Calculated properties

vdW-DF-C09 run on cubic SrZrO3 (Pm-3m) finished: theoretical E_gap = 3.23 eV